Calculated properties

Formula & Symmetry & Method & Result \\
\hline
GaSi2P & R3m & G0W0@r2SCAN (with r2SCAN's spin-orbit coupling added) & calculated E$_g$^dir (G0W0+SOC) 2.11 eV; calculated direct QP gap minus fundamental QP gap (G_0W_0, SOC included) 0.48 eV \\
Ag6GeO4(SO4) & I41/amd & r²SCAN & luminous transmittance in daylight (10 nm film) 78 %; plasmonic quality factor −ε$_1$/ε$_2$ at 633 nm 0.00; 633 nm reflectivity 19 %; reflectivity difference ΔR between polarisations at λ = 633 nm 2 points; average interband ε$_2$ from 800 to 2500 nm 0.5; volume-normalized absorption cross-section of a small spherical particle in water, averaged over λ = 700–1350 nm 1.4 μm² per μm³ \\